Calculations on Zr8N3O2(110) (space group C2/m, #12) (d_slab = 11.0 Å) with WC yield a density of states within about 0.2 eV of the Fermi level of 0.656 states/eV per atom.
With HSE12s, we obtain for the (110) surface of pyrite-type PbO2 (space group Pa-3) (3.8 Å film) (remark: doubtful: it includes the strain energy of another functional's geometry) a surface energy of 0.74 J/m².